Computed values

We ran r²SCAN on Y2ZrInN in P4/mmm and found that its average Bader volume of Y is 16.4 Å^3, its average Bader volume of Zr is 19.8 Å^3, its average Bader volume of In is 37.4 Å^3 and its average Bader volume of N is 14.7 Å^3.

When Cs2PbZn2Te4 in C2/m is calculated with r²SCAN+rVV10, the average Bader volume of Cs is 39.8 Å^3, the average Bader volume of Pb is 26.7 Å^3, the average Bader volume of Zn is 16.8 Å^3 and the average Bader volume of Te is 45.5 Å^3.

When Ti3Te2 in I4/mmm is calculated with r²SCAN+rVV10, the average Bader volume of Ti is 14.6 Å^3 and the average Bader volume of Te is 33.2 Å^3.

When Ba3MnS5 in I4/mcm is calculated with r²SCAN+rVV10, the average Bader volume of Ba is 26.0 Å^3, the average Bader volume of Mn is 11.0 Å^3 and the average Bader volume of S is 30.3 Å^3.

We ran r²SCAN on YHf2NiCu2Al3 in Amm2 and found that its average Bader volume of Y is 14.7 Å^3, its average Bader volume of Hf is 15.6 Å^3, its average Bader volume of Ni is 24.4 Å^3, its average Bader volume of Cu is 22.3 Å^3 and its average Bader volume of Al is 11.9 Å^3.

When MgNi4Sn in F-43m is calculated with r²SCAN, the average Bader volume of Mg is 5.4 Å^3, the average Bader volume of Ni is 13.5 Å^3 and the average Bader volume of Sn is 19.2 Å^3.

When La2RhZn2 in C2/m is calculated with r²SCAN, the average Bader volume of La is 25.0 Å^3, the average Bader volume of Rh is 25.1 Å^3 and the average Bader volume of Zn is 23.4 Å^3.

When Ag3F in P21/m is calculated with r²SCAN, the average Bader volume of Ag is 17.0 Å^3 and the average Bader volume of F is 11.0 Å^3.

When C14H8Se2 in P21/c is calculated with r²SCAN+rVV10, the average Bader volume of C is 11.4 Å^3, the average Bader volume of H is 7.0 Å^3 and the average Bader volume of Se is 27.7 Å^3.

When YMn2Si2 in I4/mmm is calculated with r²SCAN, the average Bader volume of Y is 14.6 Å^3, the average Bader volume of Mn is 13.3 Å^3 and the average Bader volume of Si is 18.9 Å^3.

We ran r²SCAN+rVV10 on silver(II) fluorosulfate in P-1 and found that its average Bader volume of Ag is 15.2 Å^3, its average Bader volume of S is 3.7 Å^3, its average Bader volume of O is 15.7 Å^3 and its average Bader volume of F is 14.9 Å^3.

When CaNiCuAl in R3m is calculated with r²SCAN, the average Bader volume of Ca is 15.2 Å^3, the average Bader volume of Ni is 24.4 Å^3, the average Bader volume of Cu is 22.7 Å^3 and the average Bader volume of Al is 12.2 Å^3.

When Li2NbO3 in Immm is calculated with r²SCAN, the average Bader volume of Li is 2.8 Å^3 and the average Bader volume of Nb is 10.0 Å^3.

We ran r²SCAN on CaMgPtIn in Amm2 and found that its average Bader volume of Ca is 14.7 Å^3, its average Bader volume of Mg is 8.3 Å^3, its average Bader volume of Pt is 36.3 Å^3 and its average Bader volume of In is 30.5 Å^3.

When nickel tantalate in P321 is calculated with r²SCAN+U, the average Bader volume of Ni is 8.5 Å^3, the average Bader volume of Ta is 9.1 Å^3 and the average Bader volume of O is 12.0 Å^3.

When CsRb2OCl in Amm2 is calculated with r²SCAN+rVV10, the average Bader volume of Cs is 38.1 Å^3, the average Bader volume of Rb is 28.9 Å^3, the average Bader volume of O is 21.0 Å^3 and the average Bader volume of Cl is 39.9 Å^3.

When hexagonal close-packed europium is calculated with r²SCAN, the average Bader volume of Eu is 42.3 Å^3.

We ran r²SCAN on La4CoPd3 in Pmm2 and found that its average Bader volume of La is 23.7 Å^3, its average Bader volume of Co is 23.3 Å^3 and its average Bader volume of Pd is 27.2 Å^3.

When Sr2PdZn5 in Cmcm is calculated with r²SCAN, the average Bader volume of Sr is 19.1 Å^3, the average Bader volume of Pd is 30.4 Å^3 and the average Bader volume of Zn is 20.1 Å^3.

We ran r²SCAN on V2Co9Zn in P4/mmm and found that its average Bader volume of V is 9.1 Å^3, its average Bader volume of Co is 11.5 Å^3 and its average Bader volume of Zn is 10.8 Å^3.

When Sr5Pb3 in I4/mcm is calculated with r²SCAN, the average Bader volume of Sr is 25.1 Å^3 and the average Bader volume of Pb is 62.4 Å^3.

We ran r²SCAN on CsPa2O6 in Fd-3m and found that its average Bader volume of Cs is 42.9 Å^3, its average Bader volume of Pa is 15.7 Å^3 and its average Bader volume of O is 18.1 Å^3.

We ran r²SCAN+rVV10 on C14H14O3S in P-1 and found that its average Bader volume of C is 9.8 Å^3, its average Bader volume of H is 6.3 Å^3, its average Bader volume of O is 18.2 Å^3 and its average Bader volume of S is 6.8 Å^3.

When CsPd2Bi in Pmmn is calculated with r²SCAN+rVV10, the average Bader volume of Cs is 39.8 Å^3, the average Bader volume of Pd is 24.2 Å^3 and the average Bader volume of Bi is 31.8 Å^3.

When Ta3NbMo8 in Immm is calculated with r²SCAN, the average Bader volume of Ta is 15.5 Å^3, the average Bader volume of Nb is 14.6 Å^3 and the average Bader volume of Mo is 16.8 Å^3.

We ran r²SCAN+rVV10 on Rb4LaNp3Se8 in R-3m and found that its average Bader volume of Rb is 28.8 Å^3, its average Bader volume of La is 22.2 Å^3, its average Bader volume of Np is 22.7 Å^3 and its average Bader volume of Se is 39.2 Å^3.

When FrLuTe4 in P4/nbm is calculated with r²SCAN+rVV10, the average Bader volume of Fr is 45.5 Å^3, the average Bader volume of Lu is 15.8 Å^3 and the average Bader volume of Te is 38.9 Å^3.

We ran r²SCAN on LaPtZnGe2 in I-4m2 and found that its average Bader volume of La is 21.7 Å^3, its average Bader volume of Pt is 23.1 Å^3, its average Bader volume of Zn is 13.9 Å^3 and its average Bader volume of Ge is 18.9 Å^3.

When Tl3BiPu2S6 in C2/m is calculated with r²SCAN+rVV10, the average Bader volume of Tl is 30.1 Å^3, the average Bader volume of Bi is 22.0 Å^3, the average Bader volume of Pu is 20.6 Å^3 and the average Bader volume of S is 28.3 Å^3.

When Cs2LiCmI6 in Fm-3m is calculated with r²SCAN+rVV10, the average Bader volume of Cs is 43.0 Å^3, the average Bader volume of Li is 4.1 Å^3, the mean Bader volume per curium atom is 20.9 Å^3 and the average Bader volume of I is 52.4 Å^3.

When Y4Sb3S in Cmmm is calculated with r²SCAN+rVV10, the average Bader volume of Y is 16.6 Å^3, the average Bader volume of Sb is 40.6 Å^3 and the average Bader volume of S is 31.5 Å^3.

We ran r²SCAN on SrAgF5 in C2/c and found that its average Bader volume of Ag is 12.5 Å^3, its average Bader volume of Sr is 17.2 Å^3 and its average Bader volume of F is 17.1 Å^3.